First-principles data

With r2SCAN+D3(BJ), we obtain for monoclinic Zr<sub>3</sub>SnS<sub>8</sub> (space group #8) an E<sub>mix</sub> (ref. SnS<sub>2</sub> and ZrS<sub>2</sub>, both P63mc) of 33.00 meV/atom.